First-principles data

K3(B12H12)I [R-3m], electrons by r2SCAN with spin–orbit coupling => Seebeck coefficient at 300 K (doping 1e+18 per cm³) -386 μV/K, Seebeck coefficient at 300 K (doping 1e+19 per cm³) -197 μV/K, Seebeck coefficient at 300 K (doping 1e+20 per cm³) -61 μV/K
K3ScP2 [#72] by r2SCAN+rVV10 => rms displacement along one axis at 0 K (K) 0.071 Å, rms displacement along one axis at 0 K (Sc) 0.049 Å, rms displacement along one axis at 0 K (P) 0.058 Å
K4CaU3O12 [#229] by r2SCAN with spin–orbit coupling => undoped conductivity over relaxation time (900 K) 0.00024 ×10¹⁸ per Ω m s
Sc2HfS5 [#63], holes by r2SCAN with spin–orbit coupling => Seebeck coefficient at 300 K (doping 1e+18 per cm³) 471 μV/K, Seebeck coefficient at 300 K (doping 1e+19 per cm³) 276 μV/K, Seebeck coefficient at 300 K (doping 1e+20 per cm³) 110 μV/K, Seebeck coefficient at 300 K (doping 1e+21 per cm³) 33 μV/K
Ba4MgSi2N6 [#70], at a temperature of 600 K by r²SCAN => median speed (heat carriers along the worst direction) 1.5 km/s, median lifetime (heat carriers along the worst direction) 2.3 ps
SrPdF4 [#140] by r²SCAN => percent change of axes for 1 percent of volume (a) 0.39, percent change of axes for 1 percent of volume (c) 0.22
BaCa(SeO4)2 [#148], at a temperature of 300 K by r²SCAN => lattice thermal conductivity 1.6 W/(m K), isotopically pure lattice thermal conductivity 1.6 W/(m K), lattice thermal conductivity in 100 nm grains 1.4 W/(m K), lattice thermal diffusivity 0.78 mm²/s, isochoric heat capacity 2.06 MJ/(m³ K), heat capacity weighted anharmonic linewidth percent of frequency 4.0
Sr3GeSe4 [Pmm2] by r2SCAN and r2SCAN+rVV10 => electronic permittivity 6.66, ionic permittivity 55.8, refractive index 2.58, birefringence 0.324, reflectance below the gap 0.195, electronic polarisability 36.2 Å³ per formula unit